v2-sregTM predicts that Sn substituting for Al (site 2 of 5) in RuPt2Ni2Al5 [P4mm] (10% Sn) has a density of states within about 0.4 eV of the Fermi energy of 0.388 states/eV per atom. r2SCAN+SOC predicts that ZrTiIr [C2/m] has a density of states within about 0.4 eV of the Fermi energy of 0.727 states/eV per atom.